| Formula | Method | Remark | Activation barrier from the adsorbed reactant [eV] |
|---|---|---|---|
| the reaction NH2NH* → NHNH* + H* on Ir(111) | r2SCAN+rVV10//rev-vdW-DF2 | the same calculation in rev-vdW-DF2 missed its lab check | 1.14 |